Calculated properties

substitutionally doped 2H-MoSe₂ (P63/mmc, Sb on Se, site fraction 6.25%, N_Sb = 2.0×10²¹ cm⁻³) (layered bulk, neutral dopants in a periodic supercell, undoped r2SCAN+rVV10 lattice parameters, without SOC) was studied in r2SCAN on r2SCAN+rVV10 geometries (remark: not checked against measurements), where its ΔE_VBM (doped minus undoped, host cores aligned) equals 0.138 eV, its Bloch character retained by the valence band edge equals 94 %, its antimony character of the valence band edge equals 6.7 %, its valence band edge spin splitting (minority minus majority) equals 0.038 eV, its ΔEC on doping (host-core aligned) equals 0.035 eV and its CBM spectral weight equals 95 %.
The reaction O-H* + Ta(NtBu)(NEt2)3 → O-Ta(NtBu)(NEt2)2* + HNEt2 (first ligand exchange) on amorphous HfO₂ with 6.7 OH groups per square nanometer (slab model with a 1.19 nm² lateral cell) was studied in r2SCAN+rVV10 (remark: crowded by its periodic images; one patch of a glass that a learned potential made), where its TS distance between the H and N atoms that become bonded equals 1.35 Å, its TS distance between the Ta and O atoms that become bonded equals 2.17 Å, its R(O-H) in the transition-state geometry, bond broken equals 1.15 Å, its R(Ta-N) in the transition-state geometry, bond broken equals 2.18 Å and its lower limit of the transition-state imaginary frequency equals 485 1/cm.
Within r2SCAN ΔSCF on r2SCAN+rVV10 geometries, a Ti atom (in C6H18N3Ti; bonded to 3 N, and to O of the surface) of the adsorbed product of the step O-H* + Ti(NMe2)4 → O-Ti(NMe2)3* + HNMe2 on 4H-SiC(0001) with each outermost Si capped by one OH (coverage = 1.02/nm2) (remark: not checked against measurements; an idealized termination; the product may have lower forms; less sure for a transition metal in a compound) is found to have a core-level Ti 2p3/2 binding-energy shift (relative to Ti bonded to 4 N in gaseous Ti(NMe2)4) of 0.68 eV, an initial-state part of the Ti 2p3/2 shift (relative to Ti bonded to 4 N in gaseous Ti(NMe2)4) of 1.59 eV and a final-state (screening) part of the Ti 2p3/2 shift (relative to Ti bonded to 4 N in gaseous Ti(NMe2)4) of -0.91 eV.
Within DFT (PBEsol), the band of the Si-O stretch of O bonded to Si and Zn (one mode per cell) at the reacting site after the step Zn-O-H* + Hf(NMe2)4 → Zn-O-Hf(NMe2)3* + HNMe2 (earlier: ZnMe2 binds at O-H and loses Me as CH4, then H2O replaces the grafted group's Me with OH, releasing CH4) on low-cristobalite SiO₂(101) (single-silanol coverage: 4.9 nm⁻²) (computational cell 1.6 nm² in area) (remark: not checked against measurements; the product may have lower forms; rough, from few k-points) is found to have an integrated IR absorption intensity per cell, summed over both in-plane polarisations of 130 km/mol.
V_Al in rhombohedral LaAlO₃ [#167] (M_tot = 1 μ_B at q = 0, M_tot = 0 μ_B at q = -1) was studied in DD-r2SCAN (remark: the same atoms are lower as another defect; one charge is never the lowest (negative U); the carrier changes its orbital on the way; from an extrapolated curve; such barriers missed their lab check, and real ones can be far lower), where its hole capture barrier Eb (classical, CCD, initial charge state q = -1) equals 0.00 eV.
the first transition state in the aqueous cleavage of the Si-As bond of SiH2(OH)-AsH2 (a cluster model of arsenic-doped silicon) by NH2O⁻ (3 further explicit waters, etchant at 1 mol/L, associative path; at this point: Si-O forms) was studied in ωB97M-V/SMD//B3LYP-D4, where its Si–As(leaving group) Wiberg bond index equals 0.92, its intrinsic atomic orbital partial charge on the central silicon atom equals 0.98 e, its IAO atomic charge on the departing As atom equals -0.14 e and its WBI of the forming Si–O bond equals 0.16.
Y diffusing by the vacancy mechanism in TaC [#225] (replacing tantalum, with a tantalum-site vacancy as its partner) was studied in RPBE on r2SCAN geometries (remark: not checked against measurements), where its impurity–vacancy binding energy (positive if attractive) equals -0.06 eV.
Bi on Ti's site in rhombohedral BaTiO3 [R3m] was studied in r2SCAN with HSE06 band edges (remark: this method missed its lab check), where its most positive stable charge equals 1 e and its lowest stable net charge equals -1 e.
A Zr atom (bonded to 1 H at 2.00 Å and 6 O at 2.05 to 2.21 Å; bonded to the added H; 1.6 Å into the orthorhombic Hf0.5Zr0.5O2 from the interface) at an O vacancy with added H (charge +1; 0.8 Å into the orthorhombic Hf0.5Zr0.5O2 from the interface) in a stack of o-phase Hf₀.₅Zr₀.₅O₂(100) on an amorphous SiO₂ layer was studied in hybrid DFT (HSE06) (remark: one small model of the interface; the alloy is an ordered stand-in), where its q_IAO(Zr) in the ground state equals 1.55 e.
Within r2SCAN+rVV10, the reaction Ga(C2H5)3(g) → Ga(C2H5)2* + C2H5* (dissociative adsorption; Ga(C2H5)2 goes to the P atom and C2H5 to the Ga atom) at two bonded surface atoms (bare Ga and bare P) on clean GaP(110) (1.25 nm² cell) (remark: not checked against measurements) is found to have an energy change on reactant adsorption (adsorbed minus separated) of -1.51 eV and a product energy relative to the isolated reactants of -1.80 eV.
Within r2SCAN+rVV10//rev-vdW-DF2, Al(CH₃CH(CH₂)CH₃)3Cl adsorbed on the Al/Ru-terminated RuAl(110) surface (remark: the same calculation in rev-vdW-DF2 missed its lab check; the slab's lower magnetic state isn't used) is found to have a formation energy (reference phases: Al(s), CH₄(g), HCl(g), H₂(g)) of 5.25 eV.
An O atom (bonded to 1 In and 2 Ga; 1.70 Å from the defect) at interstitial H (charge -1; as a hydroxyl; nearest metals Ga at 2.4 Å, In at 2.6 Å, Ga at 2.6 Å, Ga at 2.9 Å and In at 3.2 Å) in amorphous In-Ga oxide (In:Ga = 1:5) was studied in DFT (r2SCAN) (remark: not checked against measurements; a learned potential made the glass; metals trap two of the electrons, and in HSE06 such forms are almost never as stable as charge +1; includes a lasting rearrangement of the glass; without the cell's charged background, about 0.2 eV higher per unit of positive charge; with the core hole its sign may differ), where its O 1s binding energy shift in the initial-state approximation, relative to the O mean in the pristine film equals 0.10 eV and its defect-induced initial-state shift in the O 1s binding energy of the same atom equals 0.31 eV.
Within ωB97M-V//ωB97X-D3(BJ), the gas-phase ion-pair formation e⁻ + Pt(MeCp)HMe2 → Pt(MeCp)HMe⁺ + CH3⁻ + e⁻ (remark: not checked against measurements) is found to have a 0 K thermochemical limit for the reaction of 9.17 eV.
Within a mean-field microkinetic model on optB88-vdW//rev-vdW-DF2 (worse than guessing on published processes), thermal Ir ALD on Ir(100) (Ir(acac)3 + H₂O) (doses: 10 Pa for 2 s then 100 Pa for 10 s, with 5 s purges, acac: acetylacetonate) (remark: this model missed its lab check; the model has no sink for the precursor's carbon, so any that stays limits growth; no sign that the precursor is stable; saturation is unsure, as dense layers rebuild the surface) is found to have a maximum deposition temperature within the ALD window, scanned from 50 to 400 °C of 400 °C.
a bilayer heterojunction with a SnSe₂ top layer and a polar CuInP₂Se₆ bottom layer (SnSe₂(√3×√3)/polar layer(1×1), interlayer twist 30°, polar layer strained to commensurability, its Cu side at the interface, its dipole toward the interface) was studied in optB86b-vdW (remark: not checked against measurements; sensitive to the choice of valence shells), where its interlayer BE equals 21.33 meV/Å^2 and its d_int (distance between the layers' facing atomic planes) equals 3.040 Å.
Within RPBE on rescaled r2SCAN geometries, an added carbon atom in amorphous Ta₃₆Si₁₄N₅₀ (in one cell, at the most stable site, with nearby atoms Si 1.91, Ta 2.08, Ta 2.15, Ta 2.28 Å away, without zero-point energy) (remark: not checked against measurements; a cell of the glass isn't fully settled; a most stable site has a host atom moved to another place, and a lower one may have been missed; a learned potential made the glass) is found to have an Es at the most stable site per atom (diamond reference) of 0.25 eV.
Within hybrid DFT (HSE06), the (C_N + C_N) complex in BN [#216] (charge-state-specific ground-state geometry) (remark: not checked against measurements) is found to have an E_f(strained) − E_f(unstrained) for q = -1 at EF = E_VBM, hydrostatic ΔV/V0 = -1.5% of 148 meV, an E_f(strained) − E_f(unstrained) for q = -1 at EF = E_VBM, hydrostatic ΔV/V0 = +1.5% of -147 meV, a formation energy shift for q = -1 at EF = EV under -2% in-plane biaxial strain on (001), energetically preferred orientation of 37 meV, a formation energy shift for q = -1 at EF = EV under +2% in-plane biaxial strain on (001), energetically preferred orientation of -569 meV, a formation enthalpy change of the defect in charge state -1 with uniaxial loading along [110] to -1% strain, preferred orientation, Fermi energy at the valence-band edge of -70 meV and a formation enthalpy change of the defect in charge state -1 with uniaxial loading along [110] to +1% strain, preferred orientation, Fermi energy at the valence-band edge of -144 meV.
the gas-phase ion-pair formation e⁻ + Ti(NHtBu)(OMe)3 → Ti(NHtBu)(OMe)2⁺ + OCH3⁻ + e⁻ was studied in PBE0-D3(BJ)//ωB97X-D3(BJ) (remark: not checked against measurements), where its 0 K thermochemical limit for the reaction equals 8.74 eV.
The reaction Si-Si + H2 → Si-H + H-Si of one molecule with one Si-Si bond in silicon-rich amorphous SiN:H containing 13 at.% hydrogen (modeled as Si₅₂N₅₆H₁₆) (at one 2.6 Å Si–Si bond selected for a low-lying TS, attacked centre linked to 2 N and 2 Si, leaving centre to 1 N and 3 Si with its back bonds at 109°, 112° and 126° to that bond) was studied in rev-vdW-DF2 on r2SCAN+rVV10 geometries (remark: barely checked against measurements; the glass is a bond-switching model; other bonds change too; probably about 0.2 eV too low, to judge by coupled cluster on molecules), where its reaction barrier measured from the free molecule and the empty glass equals 1.46 eV and its activation energy Ea from the lowest-energy pre-reaction state at the bond equals 1.58 eV.
An In atom (bonded to 4 O; to 5 O without the defect; 2.03 Å from the defect) at an O vacancy with one H 3.7 Å away (charge -1; as H on metal; the missing O was bonded to 1 In, 1 Ga and 2 Zn; the metals nearest to the vacant site are Zn at 1.6 Å, In at 2.0 Å, In at 2.2 Å, Zn at 2.3 Å and Ga at 3.0 Å) in amorphous oxide with a metal composition of In:Ga:Zn = 4:2:3 was studied in LAK on r2SCAN geometries (remark: such values missed their lab check, which had only other elements; a learned potential made the glass; it may ionize in a larger cell; metals trap two of the electrons, and in HSE06 such forms are almost never as stable as charge +1), where its ¹¹⁵In quadrupolar coupling constant C_Q equals -83 MHz.
Within BEEF-vdW on rescaled rev-vdW-DF2 geometries, outward diffusion of O at the Si/Ti-terminated C54-TiSi2(131) surface (axes a < b < c, the most weakly bound atom of an adsorbed layer of 9.5 O atoms/nm² (7 per cell), with the others left on the surface, from its most stable site up to 2.15 Å deep to that on the surface) (remark: not checked against measurements) is found to have an overall activation barrier Ea (not ZPE-corrected) of 0.59 eV.
An H atom (neighbours Ga at 1.51 Å (which has 3 O); nearest O at 2.65 and 2.67 Å; H at 2.10 Å) at an O vacancy holding two H (charge 0; as two H on metals; the missing O was bonded to 1 In and 2 Ga; nearest metals Ga at 2.1 Å, In at 2.1 Å, Ga at 2.4 Å, Ga at 3.2 Å and In at 3.7 Å) in amorphous oxide with a metal composition of In:Ga:Zn = 3:2:1 was studied in LAK on r2SCAN geometries (remark: such values missed their lab check, which had only other elements; a learned potential made the glass), where its quadrupolar coupling C_Q(²H) equals 0.090 MHz and its electric field gradient asymmetry parameter equals 0.03.
the attack of H₃PO₄ on SiF₃-OAl(OH)₂(H₂O) (a cluster representing aluminum silicate) that breaks the Si–O bond in water (plus 3 explicit H2O, etchant conc. 1 M, proceeding associatively) was studied in PBE0-D3(BJ)/SMD//B3LYP-D4 (remark: this method missed its lab check; the metal has fewer neighbors than in many solids, so may react far more easily than its film; the metal may hold too few waters; forms with a further bridge, which can be much lower, were left out), where its activation free energy at 25 °C (largest rise from the reactants or any earlier minimum) equals 43.3 kJ mol⁻¹ and its log10(k_Eyring/s⁻¹) per bond at 25 °C with 1 mol/L etchant equals 5.2.
The reaction Si-H + HBr → Si-Br + H2 of one molecule with one Si-H bond in hydrogenated a-Si containing 10 atomic percent hydrogen (represented by H₁₂Si₁₀₈) (at one 1.49 Å bond picked for a low transition state, with the attacked Si bonded to H at 1.49, Si at 2.32, Si at 2.32 and Si at 2.35 Å, and the leaving H to 1 Si, in the product) was studied in r2SCAN+rVV10 (remark: a learned potential made the glass), where its distance between the attacked Si and the Br of the molecule equals 2.32 Å.